rev-vdW-DF2 predicts that the band of the O-H stretch of weakly hydrogen-bonded OH bonded to Si (the lower in wavenumber of 2 such; 2 modes per cell) at the reacting site after the step O-H* + RuCpEt(CO)2 → O-Ru(C5H5)(CO)2* + C2H6 on hydroxylated α-cristobalite SiO2(101) (single silanols, 4.9 OH/nm²) (1.6 nm² supercell) (remark: not checked against measurements; the product may have lower forms) has an IR band intensity per simulation cell (electric field along the surface normal) of 21 km/mol.
r2SCAN meta-GGA predicts that brittle cleavage along a (100) sheet of Be solutes occupying Mo lattice sites in molybdenum in Im-3m (beryllium sheet concentration 2.52/nm², equivalent to 1 in every 4 primitive planar cells, neutral supercell, split at an interlayer distance of 1.58 Å) (remark: r2SCAN probably overstates the clean faces' magnetism) has an unrelaxed cleavage energy at full separation of 6.917 J/m2.
r2SCAN+rVV10 gives the reaction Al-O + H2 → Al-H + H-O of one molecule with one Al-O bond in glassy HfAl2O5 (one bond chosen for a low-lying TS, d(Al–O) = 1.8 Å, ∠Al–O–Al = 120° and 131° from this bond, 4 O on the attacked Al, 3 Al on the leaving O) (remark: barely checked against measurements; a learned potential made the glass; other bonds change too; probably about 0.2 eV too low, to judge by coupled cluster on molecules; the search is unsure in glasses with a metal) an activation barrier ΔE‡ referenced to the molecule's most stable precursor state at the bond of 0.20 eV.
r2SCAN meta-GGA gives an O atom (bonded to 1 In, 1 Ga and 2 Zn at 1.88 to 2.35 Å) in a-InGaZnO (In:Ga:Zn = 1:1:4) (quenched sample no. 6, free of defects) (remark: such values missed their lab check; a learned potential made the glass; the sign means little, as η is near 1) a ¹⁷O quadrupole coupling constant (C_Q) of 3.01 MHz and an asymmetry parameter η of the electric field gradient tensor of 0.94.
TASK predicts that interstitial-type O defect near the boundary of non-crystalline HfO2 on non-crystalline In3GaZn2O8 (charge-dependent bonding (+2: 3 Hf + 1 O, -2: 3 Hf), 5.1 Å within a-HfO2 from interface 1) (remark: one site in one model; a metastable level in HSE06; the glass itself may hold the carrier; the defect moves or rebonds away from this site; the same calculation in HSE06 missed its lab check) has a thermodynamic transition level ε(0/-1) relative to the valence band maximum of amorphous In3GaZn2O8 of 0.41 eV.
r2SCAN meta-GGA gives a Si dangling bond (backed by three Si, a centre of the Pb family) near the interface of interface model 3 of SiO2 on Si(001) (0.9 Å into the Si from interface 1, total charge +1, reaction: Si-F → bare Si + F in a nearby bond) (remark: one path at one site in one model; more than one step, with one saddle converged; not checked against measurements) a reverse barrier of 1.47 eV.
r2SCAN meta-GGA predicts that F on P's site in InAlP2 in P-4m2 has a closest fluorine–aluminum distance, charge state -2 of 1.71 Å and a F dopant offset from the lattice site at q = -2 of 1.13 Å.
r2SCAN meta-GGA predicts that a Ga atom (bonded to 4 O; 2.70 Å from the defect) at interstitial H (charge -1; as H on metal; nearest metals Ga at 1.6 Å, Ga at 2.7 Å, Zn at 2.8 Å, Zn at 3.0 Å and Ga at 3.0 Å) in amorphous oxide of Ga and Zn in the atomic ratio 2:1 (remark: not checked against measurements; a learned potential made the glass; usually not the lowest form at this charge; includes a lasting rearrangement of the glass; without the cell's charged background, about 0.2 eV higher per unit of positive charge; with the core hole its sign may differ) has an initial-state Ga 1s binding energy relative to the average for gallium in the defect-free film of 0.15 eV and a change in the atom's initial-state Ga 1s binding energy on introducing the defect of 0.15 eV.
HSE06 hybrid DFT predicts that the oxygen vacancy near the interface of a HfO2/SiO2 bilayer on (001)-oriented Si0.75Ge0.25 strained to the lattice parameter of Si (d = 2.8 Å from interface 1 (upper Si0.75Ge0.25(001)/a-SiO2 interface) into amorphous SiO2, coordinated by 2 Si) (remark: one site in one model; shallow levels aren't counted) has a stable charge state q for EF anywhere in the Si0.75Ge0.25 band gap of 0.00 e.
rev-vdW-DF2 predicts that the reaction CH3CH2I* → CH3CHI* + H* on Rh(111) precovered with 9.9 CO per nm² (1.01 nm² cell) (remark: this method missed its lab check on clean surfaces' barriers) has an energy barrier for the surface reaction from the adsorbed initial state of 1.25 eV and a saddle-point energy with respect to the gaseous reactant of 0.37 eV.
rev-vdW-DF2//r2SCAN+rVV10 predicts that the reaction TiCl4 → TiCl3* + Cl* (dissociative adsorption) on bare Ir(111) (1.02 nm² cell) (remark: r2SCAN+rVV10 missed its lab check on barriers; a lower path may exist) has an activation barrier from the adsorbed state of 0.33 eV, an ETS relative to separated reactants of -1.49 eV and a reverse barrier of 0.14 eV.
HISS gives Zr on Si's site near the interface of Hf0.5Zr0.5O2/SiO2 on Si(001) (2.5 Å inside the a-SiO2 layer, measured from interface 4 at the lower Si (001) face, site with 4 O neighbours) (remark: one site in one model; shallow levels aren't counted) an equilibrium charge state for any Fermi level position in the Si gap of 0.00 e.